Calculated properties

## vacuum-separated HfO2 (010) slab containing 4 cation planes and constructed from the antipolar orthorhombic structure (space group Pbca), Miller indices referred to a 10.0 × 5.2 × 5.0 Å cell, clean surface
LDA on r²SCAN+rVV10 geometries results
remark: not checked against measurements
energy of the parent bulk crystal relative to the bulk monoclinic (P21/c) phase: 28.9 meV per cation